DFT results

Ti0.75V2.25B4 in Immm, random mixed crystal
functional: r²SCAN
average first-neighbour Ti–B interatomic distance: 2.31 Å
average first-neighbour V–B interatomic distance: 2.29 Å